DFT results

B4 zinc(II) oxide, Rh_Zn, net charge +1, S = 1 spin state, roughly trigonal (C_3v) by PBEsol on HSE06 geometries -> total spin population on the O atoms 0.62 electrons, total spin population on the Rh atoms 1.28 electrons, total spin population on the Zn atoms 0.10 electrons
bixbyite yttria, (Va_Y–Va_O) defect complex, q = 0, S = 1/2, 6-fold coordinated Y site with a mean O–Y distance of 2.28 Å, approximate C1 symmetry by r2SCAN on HSE06 geometries (remark: this charge is never the stable one) -> total spin population on the O atoms 1.03 electrons, total spin population on the Y atoms -0.03 electrons
m-zirconium dioxide, (Si_Zr–Si_Zr) defect complex, q = -1, S = 1/2, approximately C1 symmetry by DD-PBE0 on HSE06 geometries (remark: this charge is never the stable one) -> total spin population on the O atoms 0.31 electrons, total spin population on the Si atoms 0.01 electrons, total spin population on the Zr atoms 0.67 electrons
α-quartz silicon dioxide (space group P3₂21), (Va_Si–S_O) defect complex, q = -1, S = 1/2, approximately C1 symmetry by DD-PBE0 on HSE06 geometries (remark: this charge is never the stable one) -> total spin population on the O atoms 0.40 electrons, total spin population on the S atoms 0.58 electrons, total spin population on the Si atoms 0.02 electrons
rutile stannic oxide, Ru_Sn, charge +1, spin 3/2, about D2h symmetry by r2SCAN on HSE06 geometries -> total spin population on the O atoms 0.90 electrons, total spin population on the Ru atoms 2.06 electrons, total spin population on the Sn atoms 0.04 electrons
rutile titania (space group P4₂/mnm), Pd_Ti, Q = -2, S = 1, pseudo-D2h symmetry by DD-PBE0 on HSE06 geometries -> total spin population on the O atoms 0.48 electrons, total spin population on the Pd atoms 1.26 electrons, total spin population on the Ti atoms 0.26 electrons
tetragonal STO, Rh_Ti, spin-1 center in the +1 charge state, symmetry close to C1 by r2SCAN on HSE06 geometries (remark: some of the distortion may be the host's own) -> total spin population on the O atoms 0.94 electrons, total spin population on the Rh atoms 1.06 electrons, total spin population on the Sr atoms 0.01 electrons, total spin population on the Ti atoms -0.01 electrons